Simulation summary

| Crystal | Space group | Theory | Volume [Å3/atom] |
|---|---|---|---|
| ordered HgS0.2Se0.2Te0.6 | Cm, monoclinic | vdW-DF-cx | 30.9 |